Q: What does SevenNet-l3i5 (machine-learned potential) give for ZrZn₄P₂As₂ [P4/mmm] (-1% (001) biaxial strain)?
A: The energy relative to the unstrained cell is 1.586 meV/atom and the mean in-plane stress, positive in tension is -1.283 GPa.

Q: What does r2SCAN give for ordered ZnS₀.₅Se₀.₂₅Te₀.₂₅ [P3m1] (P3m1 ordering, 10% unlike pairs) (remark: doubtful: it includes the strain energy of another functional's geometry)?
A: The energy relative to the P3m1 order with 20% unlike pairs is 0.045 meV/atom.

Q: What does r2SCAN give for NiRu₅Ge₃Si₃ [Imm2] (+1.6% strain applied along the [010] axis)?
A: The volume is 13.0 Å³ per atom.

Task: estimate the PBEsol result for ordered In₀.₈Al₀.₂As [R3m].
Answer: volume 27.1 Å³ per atom